Compound & Space group & System & Theory & Result & experiment \\
\hline
tetragonal In6ZnY & P4/mmm, tetragonal & Pb replacing In (Pb_In) (site 1 of 2), 1 of 24 replaced & r2SCAN & lattice constant a 6.699 Å; lattice constant c 4.329 Å; mean distance from the doped site to its 12 nearest neighbours 3.301 Å; change in volume per atom 0.740 % & - \\
tetragonal Au2Nb3 & I4/mmm, tetragonal & Ru replacing Nb (Ru_Nb) (next to 2 Au and 12 Nb), 1 of 15 replaced & r2SCAN & lattice constant a 3.381 Å; lattice constant c 15.28 Å; mean distance from the doped site to its 14 nearest neighbours 3.006 Å; change in volume per atom -1.268 % & - \\
hexagonal Cd2Th & P6/mmm, hexagonal & In replacing Cd (In_Cd), with 8.33% indium & r2SCAN & lattice constant a 5.067 Å; lattice constant c 3.445 Å; mean distance from the doped site to its 3 nearest neighbours 2.951 Å; change in volume per atom 0.422 % & - \\
trigonal CdPb2STe2 & P-3m1, trigonal & - & r2SCAN & lattice constant a 4.389 Å; lattice constant c 10.67 Å & - \\
trigonal GaAgS2 & P3m1, trigonal & - & HSE06 & lattice constant a 3.573 Å; lattice constant c 6.851 Å; density 5.298 g/cm³; mean distance to the nearest neighbour 2.445 Å; mean distance from Ga to its 6 nearest neighbours 2.465 Å & GaAgS2 (I-42d): density = 4.7 g/cm³ \\
Sc3Ir2NiSn3 & P-62m & - & r2SCAN & lattice constant a 7.494 Å; lattice constant c 3.354 Å & - \\
monoclinic AgNCO & P21/m, monoclinic & Hg replacing Ag (Hg_Ag), 1 of 8 replaced & r²SCAN+D3(BJ) & lattice constant a 3.263 Å; lattice constant b 6.332 Å; lattice constant c 5.607 Å; mean distance from the doped site to its 2 nearest neighbours 2.496 Å; change in volume per atom 2.011 % & - \\
MgCd2Se3 & P-3m1 & - & HSE06 & lattice constant a 3.972 Å; lattice constant c 9.731 Å; density 6.071 g/cm³; mean distance to the nearest neighbour 2.794 Å; shortest distance between two atoms 2.757 Å & - \\
tetragonal SnSr2O4 & P42/ncm, tetragonal & Ca replacing Sr (Ca_Sr), 1 of 8 replaced & r2SCAN & lattice constant a 5.754 Å; lattice constant c 12.47 Å; mean distance from the doped site to its 7 nearest neighbours 2.581 Å; change in volume per atom -0.941 % & - \\
Rh3Bi2S2 & R-3m & Mn substituting for Rh, 1 in 12 & r2SCAN & lattice constant a 5.930 Å; lattice constant c 13.40 Å; mean distance from the doped site to its 2 nearest neighbours 2.282 Å; change in volume per atom 0.712 % & - \\
orthorhombic Al3InSc2N6 & Pmm2, orthorhombic & Cd replacing Al (Cd_Al) (site 3 of 3), 1 of 12 replaced & HSE06 & lattice constant a 3.037 Å; lattice constant b 4.478 Å; lattice constant c 9.097 Å; mean distance from the doped site to its 6 nearest neighbours 2.270 Å; change in volume per atom 2.950 % & - \\
tetragonal GaCu2AuTe4 & I-42m, tetragonal & Si replacing Ga (Si_Ga), 1 of 4 replaced & r2SCAN & lattice constant a 6.042 Å; lattice constant c 11.91 Å; mean distance from the doped site to its 4 nearest neighbours 2.573 Å; change in volume per atom -0.398 % & - \\